bare CoSi2(111) slab whose topmost trilayer is Si–Co–Si, surface Co atom (bonded to 7 Si, and to Ga of the adsorbate; 0.5 Å below the adsorbate-free surface's top heavy atom) beside intact adsorbed GaCl3, coverage 0.91 per nm² by r²SCAN on r²SCAN+rVV10 geometries (remark: partly dissociated, with a bond stretched by over 18%; at best metastable, as a reacted form is lower) → initial-state Bader charge of Co (no core hole) -1.12 e, Bader charge on Co in the core-hole state, including the charge of the hole -0.83 e
bare Co(0001), surface Co atom (bonded to 9 Co, and to Al of the adsorbate; 0.2 Å above the adsorbate-free surface's top heavy atom; one of 2 alike) beside the adsorbed product of the step AlHMe2 → AlMe2* + H*, coverage 1.19 per nm² by r²SCAN on r²SCAN+rVV10 geometries (remark: the product may have lower forms) → initial-state Bader charge of Co (no core hole) -0.01 e, Bader charge on Co in the core-hole state, including the charge of the hole -0.07 e, Co atomic spin moment (ground state) 1.79 Bohr magnetons, local spin moment m_s(Co) with the core hole present 0.48 Bohr magnetons